trigonal Ga5AlP4As2 (#156) (+2% uniaxial strain along [11-20]) was studied in HSE06 hybrid DFT (remark: without LO-TO splitting), where its maximum zone-center phonon frequency (no LO-TO splitting) equals 477 cm^-1.
Within r2SCAN meta-GGA, trigonal GaAl2P2As (#156) (at 2 GPa) (remark: without LO-TO splitting) is found to have a maximum zone-center phonon frequency (no LO-TO splitting) of 453 cm^-1.
AuRhCu2 (P4/mmm) was studied in PET-OMAD-S (machine-learned potential) (remark: doubtful: it relaxed to a cell whose proportions differ from the given one's by over 8%; without LO-TO splitting), where its maximum zone-center phonon frequency (no LO-TO splitting) equals 227 cm^-1.
Within DFT (PBEsol), SrAg2P2 (I4/mmm) (remark: without LO-TO splitting) is found to have a maximum zone-center phonon frequency (no LO-TO splitting) of 346 cm^-1.
rhombohedral Na4ZnAs2 (#166) was studied in HSE06 hybrid DFT (remark: without LO-TO splitting), where its maximum zone-center phonon frequency (no LO-TO splitting) equals 328 cm^-1.
Within r2SCAN meta-GGA, monoclinic SrV2O6 (#12) (on the lattice of BaV2O6) (remark: without LO-TO splitting) is found to have a maximum zone-center phonon frequency (no LO-TO splitting) of 995 cm^-1.
tetragonal ordered HgGe0.5Si0.5As2 (#82) (-2% uniaxial strain along [001]) was studied in PET-OMat-S (machine-learned potential) (remark: without LO-TO splitting), where its maximum zone-center phonon frequency (no LO-TO splitting) equals 350 cm^-1.
triclinic LaSeO3F (#2) (-1.5% uniaxial strain along [001]) was studied in DFT (PBEsol) (remark: without LO-TO splitting), where its maximum zone-center phonon frequency (no LO-TO splitting) equals 828 cm^-1.
Within PET-OMAD-S (machine-learned potential), rhombohedral SrNiF6 (#166) (at 12 GPa) (remark: without LO-TO splitting) is found to have a maximum zone-center phonon frequency (no LO-TO splitting) of 671 cm^-1.
rhombohedral Mg2Ni3In (#166) was studied in PET-OMat-S (machine-learned potential) (remark: without LO-TO splitting), where its maximum zone-center phonon frequency (no LO-TO splitting) equals 317 cm^-1.
Within DFT (PBEsol), monoclinic Ag2PbO2 (#15) (+2.4% biaxial strain in the (010) plane, other dimensions held) (remark: without LO-TO splitting) is found to have a maximum zone-center phonon frequency (no LO-TO splitting) of 467 cm^-1.
tetragonal YbCu2Si2 (#139) was studied in DFT (PBEsol) (remark: without LO-TO splitting), where its maximum zone-center phonon frequency (no LO-TO splitting) equals 434 cm^-1.
hexagonal CuSiNS (#186) was studied in BEEF-vdW (remark: without LO-TO splitting), where its maximum zone-center phonon frequency (no LO-TO splitting) equals 1250 cm^-1.
trigonal BaLaCd2Zn2 (#164) was studied in HSE06 hybrid DFT (remark: without LO-TO splitting), where its maximum zone-center phonon frequency (no LO-TO splitting) equals 138 cm^-1.
Within MACE-MPA-0 (machine-learned potential), Ti2Ru3Ga (P4/mmm) (remark: without LO-TO splitting) is found to have a maximum zone-center phonon frequency (no LO-TO splitting) of 315 cm^-1.
Within PET-OMat-S+D3(BJ) (machine-learned potential), monoclinic C2H6Zn (#14) (at 1 GPa) (remark: without LO-TO splitting) is found to have a maximum zone-center phonon frequency (no LO-TO splitting) of 3073 cm^-1.
Within DFT (PBEsol), tetragonal YScZnAg (#99) (remark: without LO-TO splitting) is found to have a maximum zone-center phonon frequency (no LO-TO splitting) of 196 cm^-1.
orthorhombic In2Ga3BAs6 (#25) was studied in r2SCAN meta-GGA (remark: without LO-TO splitting), where its maximum zone-center phonon frequency (no LO-TO splitting) equals 557 cm^-1.
hexagonal Zr4O2SbS (#187) was studied in DFT (PBEsol) (remark: without LO-TO splitting), where its maximum zone-center phonon frequency (no LO-TO splitting) equals 417 cm^-1.
Within SevenNet-0+D3(BJ) (machine-learned potential), ZnIn2ZrN4 (I-4) (remark: without LO-TO splitting) is found to have a maximum zone-center phonon frequency (no LO-TO splitting) of 651 cm^-1.
Within PET-OMAD-S+D3(BJ) (machine-learned potential), orthorhombic HgZn2SeTe2 (#44) (remark: without LO-TO splitting) is found to have a maximum zone-center phonon frequency (no LO-TO splitting) of 231 cm^-1.
Within DFT (PBEsol), Sc3Ru2Au (P4/mmm) (remark: without LO-TO splitting) is found to have a maximum zone-center phonon frequency (no LO-TO splitting) of 321 cm^-1.
Within r2SCAN meta-GGA, orthorhombic Rh2Ni2Mg3In (#69) (+3% biaxial strain in the (100) plane) (remark: without LO-TO splitting) is found to have a maximum zone-center phonon frequency (no LO-TO splitting) of 316 cm^-1.
δ-Al3Ni2 (#164) (-1% uniaxial strain along [11-20]) was studied in MEAM (force field) (remark: without LO-TO splitting), where its maximum zone-center phonon frequency (no LO-TO splitting) equals 430 cm^-1.
Within PET-MAD-S 1.6 (machine-learned potential), tetragonal Fr2AsIBr4 (#107) (remark: without LO-TO splitting) is found to have a maximum zone-center phonon frequency (no LO-TO splitting) of 222 cm^-1.
Within DFT (PBEsol), rhombohedral Mg3Al2O6 (#160) (remark: without LO-TO splitting) is found to have a maximum zone-center phonon frequency (no LO-TO splitting) of 738 cm^-1.
monoclinic Ca6Al2C (#12) was studied in MACE-MPA-0 (machine-learned potential) (remark: without LO-TO splitting), where its maximum zone-center phonon frequency (no LO-TO splitting) equals 366 cm^-1.
Mg2Zr2Hg (I4/mmm) was studied in r2SCAN meta-GGA (remark: without LO-TO splitting), where its maximum zone-center phonon frequency (no LO-TO splitting) equals 263 cm^-1.
CaMg2Sb2 (P-3m1) (at 2 GPa) was studied in DFT (PBEsol) (remark: without LO-TO splitting), where its maximum zone-center phonon frequency (no LO-TO splitting) equals 254 cm^-1.
Within PET-MAD-S 1.6 (machine-learned potential), MoSi2-type Zr2Pd (+1.5% shear strain between [110] and [001]) (remark: without LO-TO splitting) is found to have a maximum zone-center phonon frequency (no LO-TO splitting) of 209 cm^-1.
rhombohedral HgAl2Se2 (#166) was studied in PET-OMAD-S (machine-learned potential) (remark: doubtful: it relaxed to a cell whose proportions differ from the given one's by over 8%; without LO-TO splitting), where its maximum zone-center phonon frequency (no LO-TO splitting) equals 441 cm^-1.
Within GFN1-xTB (tight binding), orthorhombic ordered Sn0.25Si0.75 (#44) (-0.8% uniaxial strain along [001]) (remark: without LO-TO splitting) is found to have a maximum zone-center phonon frequency (no LO-TO splitting) of 462 cm^-1.